hexagonal iron boride (FeB₃) (P6̄m2) | r²SCAN | density 4.96 g/cm3 | decomposition energy (negative if stable) 66 meV/atom | cohesive energy E_c 5.88 eV/atom | density of states at the Fermi energy 0.31 per eV per atom
orthorhombic Cu₄S₂Te₂Ti (Fmm2) | HSE | calculated E_g (direct) 1.71 eV | density 5.46 g/cm3 | decomposition energy (negative if stable) 60 meV/atom
rhombohedral thallium bismuth sulfide (TlBiS₂) (R3̄m) | r²SCAN+rVV10 | total magnetic moment per atom 0.00 μ_B/atom
hexagonal ordered MoTe₁.₅S₀.₅ (P6₃/mmc) | the study of doping limits (r²SCAN+rVV10, against HSE06's band edges) | n-type doping limit below the conduction band minimum -1.14 eV
rhombohedral scandium indium sulfide (Sc₂In₂S) (R3̄m) | r²SCAN+rVV10 | enthalpy of formation -1.04 eV/atom
monoclinic barium yttrium fluoride (Ba₂YF₇) (C2/c) | r²SCAN | B_0 82 GPa
tetragonal lithium bismuth magnesium oxide (LiBiMgO₄) (P4₁22), V(O)⁰ center | r²SCAN+rVV10 | ΔM_tot per vacancy 0.00 μ_B
orthorhombic manganese tin oxide (Mn₂SnO₆) (Pbcn) | r²SCAN | enthalpy of formation -1.92 eV/atom
tetragonal lanthanum vanadium oxide (LaVO₄) (I4₁/a), (1 1 2)-oriented surface | r²SCAN+rVV10 | surface energy σ 1.03 J/m²
orthorhombic O₂SSbY (Pnma) | HSE06+D3 | calculated E_g (direct) 2.88 eV | calculated band gap including spin-orbit coupling 2.54 eV | density 5.35 g/cm3 | decomposition energy (negative if stable) 148 meV/atom
orthorhombic copper gallium oxide (Cu₆GaO₈) (Immm) | r²SCAN+U+rVV10 | density 5.26 g/cm3 | decomposition energy (negative if stable) 117 meV/atom
beta-Ba₂O₄Ti, element: O, temperature: 1200, vacancies: 2 | PET-MAD corrected by r²SCAN+U, by classical dynamics (remark: an upper limit) | log10 of the O tracer diffusion coefficient (or its upper bound) at 1200 K with 2% O vacancies, from MD with a DFT-corrected potential -7.69 cm²/s | log O-ion conductivity (or upper bound) at 1200 K with 2% O vacancies -2.55 log₁₀ of S/cm